Simulation summary

## alpha-AlF3 (01-12), 6-fold coordinated site, reaction Al* + 3 F* + 2 SiCl4(g) → Al vacancy + AlFCl2(g) + 2 SiFCl3(g) at a top Al atom (originally bonded to 6 F), A = 1.92 nm² per surface cell
RPBE//r2SCAN+rVV10 results
remark: r2SCAN+rVV10 missed its lab check on which materials etch
overall reaction energy per atom removed: 2.80 eV